Formula	Space group	System	Method	Remark	log10 of the equilibrium concentration of dissolved O in atoms per host atom at 100 °C	log10 of the equilibrium concentration of dissolved O in atoms per host atom at 400 °C	log10 of the equilibrium concentration of dissolved O in atoms per host atom at 800 °C
Co	P6_3/mmc, #194	vacancy-trapped oxygen, ferromagnetic, vacancies in equilibrium, under 1 bar of O2, if no compound forms	PBEsol on rescaled RPBE geometries	not checked against measurements	-15.3	-10.1	-7.7